Computed values

* ligand redistribution HfH3(CH3O)(g) + SiH4(g) → HfH4(g) + SiH3OCH3(g): transition-state theory with Eckart tunneling on r2SCAN-D4//ωB97X-D3(BJ) (remark: not checked against measurements; in ωB97M-V at 300 °C it's limited by the products' separation, so only an upper bound) decadic logarithm of the reaction rate constant in cm³ per molecule per second at 100 °C in the high-pressure limit -29.7, decadic logarithm of the reaction rate constant in cm³ per molecule per second at 200 °C in the high-pressure limit -25.3, decadic logarithm of the reaction rate constant in cm³ per molecule per second at 300 °C in the high-pressure limit -22.4, decadic logarithm of the reaction rate constant in cm³ per molecule per second at 400 °C in the high-pressure limit -20.4
* the aqueous oxidation of the Si-H bond of SiH-H on an edge of a ten-atom cage cut from silicon and capped with H, as on a (100) face (a cluster model of silicon) by H2O2 with F⁻, 3 further explicit waters, etchant at 1 mol/L, its parts already together, multistep oxidation: LC-ωPBE-D3(BJ)/SMD//B3LYP-D4 (remark: this method missed its lab check) free energy of the pre-reaction complex with respect to the isolated reactants at 25 °C 25.4 kJ/mol, free energy of TS1 with respect to the isolated reactants at 25 °C (Si–O formation with 2 H transfers) 76.9 kJ/mol, Gibbs free energy of the intermediate (adduct) relative to the separated reactants at 25 °C 82.8 kJ/mol, Gibbs free energy of TS2 (H–O formation, Si–H and O–O cleavage, H transfer) relative to the separated reactants at 25 °C 150.2 kJ/mol, ΔG(separated reactants → product complex) at 25 °C -404.5 kJ/mol
* V adatom on Ir(111): transition-state theory on r2SCAN+rVV10 (remark: this method missed its lab check on barriers) Γ_hop per path in the easiest direction at 25 °C 17000 s⁻¹, Γ_hop per path in the easiest direction at 100 °C 880000 s⁻¹, Γ_hop per path in the easiest direction at 250 °C 8.2e+07 s⁻¹, Γ_hop per path in the easiest direction at 400 °C 1e+09 s⁻¹
* RhCl3 on H/Rh(111) at an H precoverage of 11.9 atoms/nm², supercell area of 1.01 nm²: RPBE//rev-vdW-DF2 (remark: the same calculation in rev-vdW-DF2 missed its lab check on clean surfaces; an adsorbed state may be short-lived; it may split as it lands) weakening of adsorption relative to the clean surface (positive if weaker) 1.24 eV
* amorphous In-Zn-O with In:Zn = 5:1, Zn atom (bonded to 4 O; 3.81 Å from the defect) at an O vacancy (charge +2; the missing O was bonded to 3 In; nearest metals In at 2.3 Å, In at 2.5 Å, In at 3.0 Å, In at 3.6 Å and In at 3.7 Å): DFT (r2SCAN) (remark: such values missed their lab check; a learned potential made the glass; includes a lasting rearrangement of the glass) C_Q (e²qQ/h) of ⁶⁷Zn -26.0 MHz, η_Q 0.82
* wurtzite aluminum nitride [P63mc], interstitial nickel, q = +1, S = 1/2, no electron-phonon scattering, defect density 1e20 cm⁻³, orientational average: HSE06 (partly with r2SCAN force constants) + T-matrix and Boltzmann transport (remark: the same calculation in r2SCAN missed its lab check on dopants that give free carriers; the defect's scattering is probably a little low; leaves out scattering by the defect's spin or reorientation) loss of lattice thermal conductivity (LTC) at 300 K 66 %, defect contribution to the thermal resistivity at 300 K 5.7 m K/kW
* amorphous In-Ga oxide (In:Ga = 1:5), O atom (bonded to 1 In and 2 Ga; 2.66 Å from the defect) at an O vacancy (charge 0; the missing O was bonded to 3 Ga; nearest metals Ga at 1.5 Å, Ga at 1.7 Å, Ga at 1.9 Å, Ga at 3.6 Å and Ga at 3.6 Å): HSE06 on r2SCAN geometries (remark: such values missed their lab check; a learned potential made the glass) ¹⁷O C_Q -6.11 MHz
* Pca2₁ ZrO2 with 6.25% Er on cation sites, compensated by vacancies on 1.56% of O sites, 0% biaxially strained (111) film, disorder represented by a single Zr30Er2O63 SQS, concerted polarization flip along the tetragonal pathway: DFT (LDA) (remark: not checked against measurements) ferroelectric switching barrier 27.8 meV per formula unit, E_reversed − E_initial (dopants fixed in place) 11.1 meV per formula unit, spontaneous polarisation along c, taken as half the switched charge 50.7 μC/cm²
* TiN(001)/a-Al2O3/TiN(001) MIM structure with 5.2 added oxygen atoms per nm², O atom (bonded to 4 Al at 1.84 to 2.18 Å; 2.9 Å from the defect's centre; 5.0 Å into the amorphous Al2O3 from the electrode's outer plane) at an O vacancy (2.1 Å into the amorphous Al2O3 from the electrode's outer plane) in a stack: r2SCAN ΔSCF (remark: atoms' shifts narrowly missed their lab check; one small model of the interface; the stack has a lower, rebuilt form; the oxide's binding energies are probably too high) O 1s BE (vs. E_F, calibrated to one measured line) 532.57 eV
* wurtzite CdSe [P63mc], Ir on Cd's site: hybrid DFT (HSE06) (remark: spin-orbit coupling matters here, and is left out; less sure for a partly filled d or f shell) (+/0) donor level above the valence band 0.67 eV, (+/0) donor level below the conduction band 0.91 eV
* h-BN [P63/mmc], C on B's site next to C on N's site, at the measured lattice, charge +1, spin 1/2, about C2v symmetry, nucleus: B with 3 N at 1.43 to 1.51 Å, 2.85 Å from the atom with the most spin, mean of 2 alike: r2SCAN on HSE06 geometries (remark: in a test radical the isotropic part was over 25% off the all-electron value) ¹¹B isotropic HFCC -3.68 MHz, b(¹¹B) (A∥ = a + 2b) -0.27 MHz
* clean InP(111)A-(2×2) surface, neutral Sb atom on P's site, 1.80 nm² supercell: r2SCAN+rVV10 (remark: this method missed its lab check) E_seg, 6th → 2nd atomic layer (4-fold site), negative if favorable -0.32 eV, E_seg, 6th → 2nd atomic layer (3-fold site), negative if favorable -0.62 eV, energy change on moving the atom from the sixth to the fourth layer -0.13 eV